First-principles data

Crystal; Symmetry; System; Functional; OH adsorption energy (HSE06) [eV]
(0001)-oriented zinc metasilicate ilmenite surface; -; -; the study of adsorption in HSE06 (starting from r2SCAN's structures); 2.35
hexagonal La2O3; P-3m1; (01-11) surface; the study of adsorption in HSE06 (starting from r2SCAN's structures); 1.25
(010)-oriented orthorhombic Ca₂LaFe₂GaO₈ surface; Pmc2₁; slab: large; the study of adsorption in HSE06 (starting from r2SCAN's structures); 0.41
(101)-oriented zircon-type NbBO₄ surface; -; -; the study of adsorption in HSE06 (starting from r2SCAN's structures); 2.35